HSE06 predicts that the Si-In pair (SiHf–InHf) in monoclinic HfO₂ (charge 0, spin 1/2, about C1 symmetry, nucleus: O with 1 Si at 1.83 Å and 2 Hf at 2.11 Å, 2.48 Å from the atom with the most spin) (remark: a lower, rearranged state exists) has an isotropic ¹⁷O hyperfine coupling a of -2.74 MHz, an axial ¹⁷O hyperfine coupling b (A∥ = a + 2b) of -3.16 MHz, a quadrupole coupling eQVzz/h of ¹⁷O of -2.88 MHz, a field-gradient asymmetry η of 0.81, a net spin on the atom (in its Voronoi cell) of 0.016 electrons and a net p spin on the atom (in its PAW sphere) of 0.014 electrons.

HSE06 predicts that the N-N pair (NO–NO) in ordered Hf₀.₅Zr₀.₅O₂ in Pc (polar orthorhombic phase, Hf and Zr in alternate (001) planes, charge +1, spin 1/2, on the O site with 1 Hf and 2 Zr at a mean 2.11 Å and the O site with 1 Hf and 2 Zr at a mean 2.11 Å, about C1 symmetry, nucleus: O with 2 Zr at 2.11 to 2.34 Å and 2 Hf at 2.14 to 2.16 Å, 2.53 Å from the atom with the most spin) has an isotropic ¹⁷O hyperfine coupling a of -4.95 MHz, an axial ¹⁷O hyperfine coupling b (A∥ = a + 2b) of -1.62 MHz, a quadrupole coupling eQVzz/h of ¹⁷O of -1.33 MHz, a field-gradient asymmetry η of 0.79, a net spin on the atom (in its Voronoi cell) of 0.007 electrons and a net s spin on the atom (in its PAW sphere) of 0.001 electrons.

DD-PBE0 on HSE06 geometries gives Ge on Zr's site next to La on Zr's site in monoclinic ZrO2 in P21/c (charge 0, spin 1/2, about C1 symmetry, nucleus: O with 3 Zr at 2.06 to 2.14 Å, 2.7 Å from the atom with the most spin) (remark: a lower, rearranged state exists) an isotropic ¹⁷O hyperfine coupling a of -4.65 MHz, an axial ¹⁷O hyperfine coupling b (A∥ = a + 2b) of -3.85 MHz, a quadrupole coupling eQVzz/h of ¹⁷O of -0.56 MHz and a net spin on the atom (in its Voronoi cell) of 0.021 electrons.

DD-PBE0 on HSE06 geometries gives Os on the Al site (OsAl) in α-Al₂O₃ (charge +2, spin 3/2, about C3 symmetry, nucleus: O with 3 Al at 1.90 to 2.07 Å and 1 Os at 1.91 Å, 1.91 Å from the atom with the most spin, mean of 3 alike) an isotropic ¹⁷O hyperfine coupling a of -4.88 MHz, an axial ¹⁷O hyperfine coupling b (A∥ = a + 2b) of 5.05 MHz, a quadrupole coupling eQVzz/h of ¹⁷O of -3.77 MHz and a net spin on the atom (in its Voronoi cell) of 0.170 electrons.